| crystal | system | theory | remark | result |
|---|---|---|---|---|
| reaction Rh(Me-amd)(CO)2* + O* → Rh(CH3NC(CH3)NCH2)(CO)2* + OH* on Rh(111) | Me-amd: N,N'-dimethylacetamidinate | harmonic transition-state theory on rev-vdW-DF2 | this method missed its lab check on barriers | log10 of the site-normalized forward rate constant in s⁻¹ at unit coverages, 200 °C 0.7; log10 of the site-normalized forward rate constant in s⁻¹ at unit coverages, 300 °C 2.8; log10 of the site-normalized forward rate constant in s⁻¹ at unit coverages, 400 °C 4.2 |
| reaction cyclo[CCCHCHCH]* → CCHCHCHC* on Mo(110) precovered with 10.7 O per nm² | supercell area of 1.12 nm² | harmonic transition-state theory on rev-vdW-DF2 | this method missed its lab check on clean surfaces' barriers; the layer has a lower arrangement that the search missed; the barrier may be far too high, as the path may not begin at the reactant's lowest pose; the layer rearranges into a higher form than its reference, and a lower one may exist | log10(k1/s⁻¹), forward step, T = 200 °C 2.9; log10(k1/s⁻¹), forward step, T = 300 °C 4.7; log10(k1/s⁻¹), forward step, T = 400 °C 6.0 |
| the reaction CH3* → CH2* + H* on Si-terminated Mo3Si(110) | - | harmonic transition-state theory on RPBE//rev-vdW-DF2 | - | log10(k1/s⁻¹), forward step, T = 200 °C 1.6; log10(k1/s⁻¹), forward step, T = 300 °C 3.4; log10(k1/s⁻¹), forward step, T = 400 °C 4.6; log10 of the reverse rate coefficient in s⁻¹ per surface site at 300 °C, for unit coverages of the reacting species 11.6 |
| the reaction CH2C(CH)CH2O* + O* → CH2C(C)CH2O* + OH* on Ru(10-15) | - | harmonic transition-state theory on rev-vdW-DF2 | this method missed its lab check on barriers | log10 of the site-normalized forward rate constant in s⁻¹ at unit coverages, 200 °C 1.5; log10 of the site-normalized forward rate constant in s⁻¹ at unit coverages, 300 °C 3.5; log10 of the site-normalized forward rate constant in s⁻¹ at unit coverages, 400 °C 4.9; log10 of the reverse rate coefficient in s⁻¹ per surface site at 300 °C, for unit coverages of the reacting species 0.2 |
| reaction Al(CH3CH(CH2)CH3)2(Me-amd)* → Al(CH3CH(CH2)CH3)2* + Me-amd* on Al-terminated RuAl(100) | Me-amd: N,N'-dimethylacetamidinate | harmonic transition-state theory on optB88-vdW//rev-vdW-DF2 | the same calculation in rev-vdW-DF2 missed its lab check on barriers; no saddle was found on the path | log10(k1/s⁻¹), forward step, T = 200 °C 13.0; log10(k1/s⁻¹), forward step, T = 300 °C 13.1; log10(k1/s⁻¹), forward step, T = 400 °C 13.1; log10 of the reverse rate coefficient in s⁻¹ per surface site at 300 °C, for unit coverages of the reacting species 10.9; log10 of the reactive sticking probability at 300 °C 0.0 |
| the reaction AlFI2* → AlFI* + I* on Al/Ir-terminated IrAl(110) | - | harmonic transition-state theory on rev-vdW-DF2 | this method missed its lab check on barriers | log10(k1/s⁻¹), forward step, T = 200 °C 12.1; log10(k1/s⁻¹), forward step, T = 300 °C 12.2; log10(k1/s⁻¹), forward step, T = 400 °C 12.2; log10 of the reverse rate coefficient in s⁻¹ per surface site at 300 °C, for unit coverages of the reacting species 11.7; log10 of the reactive sticking probability at 300 °C 0.0 |
| reaction Ti(Cp)* + H* → Ti* + CpH* on N/Ti-terminated TiN(100) | - | harmonic transition-state theory on RPBE//rev-vdW-DF2 | a lower minimum lies just before the saddle | log10 of the site-normalized forward rate constant in s⁻¹ at unit coverages, 200 °C -15.6; log10 of the site-normalized forward rate constant in s⁻¹ at unit coverages, 300 °C -10.7; log10 of the site-normalized forward rate constant in s⁻¹ at unit coverages, 400 °C -7.2 |
| OH* + * → H* + O* on Si-terminated tetragonal MoSi2(112), with * a surface site | - | harmonic transition-state theory on rev-vdW-DF2 | this method missed its lab check on barriers; the surface itself rearranges | log10(k1/s⁻¹), forward step, T = 200 °C -1.8; log10(k1/s⁻¹), forward step, T = 300 °C 0.6; log10(k1/s⁻¹), forward step, T = 400 °C 2.4; log10 of the reverse rate coefficient in s⁻¹ per surface site at 300 °C, for unit coverages of the reacting species 0.0 |
| reaction Ti(N(CH3)2)Cl* → TiCl* + N(CH3)2* on Si-terminated C49-TiSi2(021) (axes a < c < b) | - | harmonic transition-state theory on r2SCAN+rVV10//rev-vdW-DF2 | the same calculation in rev-vdW-DF2 missed its lab check on barriers | log10(k1/s⁻¹), forward step, T = 200 °C 10.0; log10(k1/s⁻¹), forward step, T = 300 °C 10.5; log10(k1/s⁻¹), forward step, T = 400 °C 10.9; log10 of the reverse rate coefficient in s⁻¹ per surface site at 300 °C, for unit coverages of the reacting species 8.9 |
| elementary step cyclo[CCHCHCHCHCH]* + O* -> cyclo[CCCHCHCHCH]* + OH* on the Ir(211) surface | - | harmonic transition-state theory on optB88-vdW//rev-vdW-DF2 | the same calculation in rev-vdW-DF2 missed its lab check on barriers | log10 of the site-normalized forward rate constant in s⁻¹ at unit coverages, 200 °C -2.0; log10 of the site-normalized forward rate constant in s⁻¹ at unit coverages, 300 °C 0.7; log10 of the site-normalized forward rate constant in s⁻¹ at unit coverages, 400 °C 2.6; log10 of the reverse rate coefficient in s⁻¹ per surface site at 300 °C, for unit coverages of the reacting species 2.6 |
| SiCl2F* → SiCl2* + F* on Ni/Si-terminated NiSi(111) | - | harmonic transition-state theory on optB88-vdW//rev-vdW-DF2 | the same calculation in rev-vdW-DF2 missed its lab check on barriers | log10(k1/s⁻¹), forward step, T = 200 °C 5.1; log10(k1/s⁻¹), forward step, T = 300 °C 6.5; log10(k1/s⁻¹), forward step, T = 400 °C 7.4; log10 of the reverse rate coefficient in s⁻¹ per surface site at 300 °C, for unit coverages of the reacting species 2.7 |
| reaction TaNBr* + H* → TaN* + HBr* on N-terminated ε-TaN(10-11) | - | harmonic transition-state theory on r2SCAN+rVV10//rev-vdW-DF2 | the same calculation in rev-vdW-DF2 missed its lab check on barriers; probably too high; only an estimate, as no saddle converged | log10 of the site-normalized forward rate constant in s⁻¹ at unit coverages, 200 °C -21.8; log10 of the site-normalized forward rate constant in s⁻¹ at unit coverages, 300 °C -15.5; log10 of the site-normalized forward rate constant in s⁻¹ at unit coverages, 400 °C -11.1; log10 of the reverse rate coefficient in s⁻¹ per surface site at 300 °C, for unit coverages of the reacting species 10.1 |
| the reaction WOCl4* + Al* → WOCl3* + AlCl* on W(110) | - | harmonic transition-state theory on r2SCAN+rVV10//rev-vdW-DF2 | the same calculation in rev-vdW-DF2 missed its lab check on barriers; the barrier may be too low, as DFT didn't follow the whole path | log10 of the site-normalized forward rate constant in s⁻¹ at unit coverages, 200 °C 10.4; log10 of the site-normalized forward rate constant in s⁻¹ at unit coverages, 300 °C 10.9; log10 of the site-normalized forward rate constant in s⁻¹ at unit coverages, 400 °C 11.2; log10 of the reverse rate coefficient in s⁻¹ per surface site at 300 °C, for unit coverages of the reacting species 0.6 |
| reaction dmap* + H2O* → Hdmap* + OH* on Cu(111) | Hdmap: 1-dimethylamino-2-propanol, dmap: 1-dimethylamino-2-propoxide | harmonic transition-state theory on RPBE//rev-vdW-DF2 | - | log10 of the site-normalized forward rate constant in s⁻¹ at unit coverages, 200 °C 9.3; log10 of the site-normalized forward rate constant in s⁻¹ at unit coverages, 300 °C 9.6; log10 of the site-normalized forward rate constant in s⁻¹ at unit coverages, 400 °C 9.7; log10 of the reverse rate coefficient in s⁻¹ per surface site at 300 °C, for unit coverages of the reacting species 11.7 |
| reaction AlH(iPr-amd)* → AlH* + iPr-amd* on Co(0001) | iPr-amd: N,N'-diisopropylacetamidinate | harmonic transition-state theory on optB88-vdW//rev-vdW-DF2 | the same calculation in rev-vdW-DF2 missed its lab check on barriers | log10(k1/s⁻¹), forward step, T = 200 °C 7.7; log10(k1/s⁻¹), forward step, T = 300 °C 8.6; log10(k1/s⁻¹), forward step, T = 400 °C 9.3; log10 of the reverse rate coefficient in s⁻¹ per surface site at 300 °C, for unit coverages of the reacting species 6.7 |
| CH3C(O)CHC(CH2)O* → CH3C(CH)O* + CH2CO* step on Si-terminated RhSi(011), MnP prototype, with b < a < c | - | harmonic transition-state theory on rev-vdW-DF2 | this method missed its lab check on barriers | log10(k1/s⁻¹), forward step, T = 200 °C -0.1; log10(k1/s⁻¹), forward step, T = 300 °C 2.2; log10(k1/s⁻¹), forward step, T = 400 °C 3.7; log10 of the reverse rate coefficient in s⁻¹ per surface site at 300 °C, for unit coverages of the reacting species 5.6 |
| CH3CH* dissociation to CH2CH* + H* at the (111) surface of nickel | - | harmonic transition-state theory on rev-vdW-DF2 | this method missed its lab check on barriers | log10(k1/s⁻¹), forward step, T = 200 °C 8.1; log10(k1/s⁻¹), forward step, T = 300 °C 8.9; log10(k1/s⁻¹), forward step, T = 400 °C 9.5; log10 of the reverse rate coefficient in s⁻¹ per surface site at 300 °C, for unit coverages of the reacting species 7.9 |
| the reaction SiCl3OC(CH3)(CHC(CH3)(O))* → SiCl2OC(CH3)(CHC(CH3)(O))* + Cl* on Si-terminated CoSi2(111) | - | harmonic transition-state theory on RPBE//rev-vdW-DF2 | a lower, chelated state may have been missed; the reactant is unbound in this method, so this means little | log10(k1/s⁻¹), forward step, T = 200 °C -1.4; log10(k1/s⁻¹), forward step, T = 300 °C 1.1; log10(k1/s⁻¹), forward step, T = 400 °C 2.8 |
| elementary step cyclo[CH2CHCHCHCH2CHCHCH]* → cyclo[CH2CHCHCHCHCHCHCH]* + H* over Si-terminated PtSi(011) (lattice parameters b < a < c) | - | harmonic transition-state theory on rev-vdW-DF2 | this method missed its lab check on barriers | log10(k1/s⁻¹), forward step, T = 200 °C 5.3; log10(k1/s⁻¹), forward step, T = 300 °C 6.6; log10(k1/s⁻¹), forward step, T = 400 °C 7.5; log10 of the reverse rate coefficient in s⁻¹ per surface site at 300 °C, for unit coverages of the reacting species 7.0 |
| the reaction Mo(NH2)(HF)F2* → Mo(NH2)F2* + HF* on Mo/N-terminated β-Mo2N(001) | - | harmonic transition-state theory on r2SCAN+rVV10//rev-vdW-DF2 | the same calculation in rev-vdW-DF2 missed its lab check on barriers | log10(k1/s⁻¹), forward step, T = 200 °C 9.9; log10(k1/s⁻¹), forward step, T = 300 °C 10.4; log10(k1/s⁻¹), forward step, T = 400 °C 10.7; log10 of the reverse rate coefficient in s⁻¹ per surface site at 300 °C, for unit coverages of the reacting species 8.8 |
| surface reaction Rh(C2H5)(CO)2_ads → Rh(CO)2_ads + C2H5_ads at the Al/Rh-terminated (110) surface of RhAl | - | harmonic transition-state theory on optB88-vdW//rev-vdW-DF2 | the same calculation in rev-vdW-DF2 missed its lab check on barriers | log10(k1/s⁻¹), forward step, T = 200 °C 6.7; log10(k1/s⁻¹), forward step, T = 300 °C 7.8; log10(k1/s⁻¹), forward step, T = 400 °C 8.6; log10 of the reverse rate coefficient in s⁻¹ per surface site at 300 °C, for unit coverages of the reacting species 5.2 |
| reaction Cu(iPr-amd)* → Cu* + iPr-amd* on Al-terminated θ-CuAl2(001) precovered with 15.9 Al per nm² | 1.83 nm² cell, iPr-amd: N,N'-diisopropylacetamidinate | harmonic transition-state theory on RPBE//rev-vdW-DF2 | the barrier may be too high, as the path starts above the reactants' lowest state; the saddle has no imaginary mode on a rigid slab; may be too fast, as any rise to the separated fragments isn't counted | log10(k1/s⁻¹), forward step, T = 200 °C 10.3; log10(k1/s⁻¹), forward step, T = 300 °C 10.9; log10(k1/s⁻¹), forward step, T = 400 °C 11.2; log10 of the reactive sticking probability at 300 °C 0.0 |
| surface reaction CH2NH_ads → CH2_ads + NH_ads at the Co/Si-terminated (100) surface of CoSi | - | harmonic transition-state theory on RPBE//rev-vdW-DF2 | - | log10(k1/s⁻¹), forward step, T = 200 °C 0.1; log10(k1/s⁻¹), forward step, T = 300 °C 2.5; log10(k1/s⁻¹), forward step, T = 400 °C 4.1; log10 of the reverse rate coefficient in s⁻¹ per surface site at 300 °C, for unit coverages of the reacting species 4.7; log10 of the reactive sticking probability at 300 °C -5.3 |
| elementary step Ta(CH3)3Cl2(ads) + Al(ads) → Ta(CH3)3Cl(ads) + AlCl(ads) on the Al-terminated (110) surface of Al3Ta | - | harmonic transition-state theory on rev-vdW-DF2 | this method missed its lab check on barriers; an adsorbed state has a lower form, perhaps behind a barrier; the path may rise further; only an estimate, as no saddle converged | log10 of the site-normalized forward rate constant in s⁻¹ at unit coverages, 200 °C 9.7; log10 of the site-normalized forward rate constant in s⁻¹ at unit coverages, 300 °C 9.9; log10 of the site-normalized forward rate constant in s⁻¹ at unit coverages, 400 °C 10.1 |
| the reaction CCN* → CN* + C* on Al/Sc-terminated Al3Sc(111) | - | harmonic transition-state theory on optB88-vdW//rev-vdW-DF2 | the same calculation in rev-vdW-DF2 missed its lab check on barriers | log10(k1/s⁻¹), forward step, T = 200 °C -1.9; log10(k1/s⁻¹), forward step, T = 300 °C 0.7; log10(k1/s⁻¹), forward step, T = 400 °C 2.6 |
| PF3(ads) → PF2(ads) + F(ads) on Ni-terminated δ-Ni2Si(100) (axes b < a < c) | - | harmonic transition-state theory on RPBE//rev-vdW-DF2 | - | log10(k1/s⁻¹), forward step, T = 200 °C -1.3; log10(k1/s⁻¹), forward step, T = 300 °C 1.2; log10(k1/s⁻¹), forward step, T = 400 °C 2.9; log10 of the reverse rate coefficient in s⁻¹ per surface site at 300 °C, for unit coverages of the reacting species 1.3; log10 of the reactive sticking probability at 300 °C -5.8 |
| reaction Ni(CH2CHCH2)(Cp)* → Ni(cyclo[CCHCHCHCH])(CH2CHCH2)* + H* on Al/Ni-terminated NiAl(110) precovered with 12.8 Al per nm² | supercell area of 0.94 nm² | harmonic transition-state theory on r2SCAN+rVV10//rev-vdW-DF2 | the same calculation in rev-vdW-DF2 missed its lab check on clean surfaces' barriers | log10(k1/s⁻¹), forward step, T = 200 °C 2.4; log10(k1/s⁻¹), forward step, T = 300 °C 4.2; log10(k1/s⁻¹), forward step, T = 400 °C 5.5; log10 of the reactive sticking probability at 300 °C -6.7 |
| reaction HMe-amd* → Me-amd* + H* on Al/Co-terminated CoAl(110) | HMe-amd: N,N'-dimethylacetamidine, Me-amd: N,N'-dimethylacetamidinate | harmonic transition-state theory on RPBE//rev-vdW-DF2 | - | log10(k1/s⁻¹), forward step, T = 200 °C 10.2; log10(k1/s⁻¹), forward step, T = 300 °C 10.9; log10(k1/s⁻¹), forward step, T = 400 °C 11.4; log10 of the reverse rate coefficient in s⁻¹ per surface site at 300 °C, for unit coverages of the reacting species 1.2; log10 of the reactive sticking probability at 300 °C -7.9 |